| compound | symmetry | system | method | average DOS within approximately ±0.4 eV of the Fermi level [states/eV per atom] |
|---|---|---|---|---|
| CaPdAgZn | R3m | Cu substituting for Pd, 1 in 8 | DFT-PBEsol | 0.402 |
| SnCuPd | I4/mmm | point defect Cu_Sn×, calculated in a cell of 30 atoms | DFT-PBEsol | 0.392 |
| In4Ag3LiBa2 | P-4m2 | - | DFT (LDA) | 0.676 |
| MoSc3N4 | P2/c | point defect B_N (next to 1 Mo and 5 Sc), 1 out of 16 | DFT-PBEsol | 0.226 |